Computed values

- Y2PtAg (Amm2, orthorhombic): PET-OMAD-S (machine-learned potential) volume 22 A^3/atom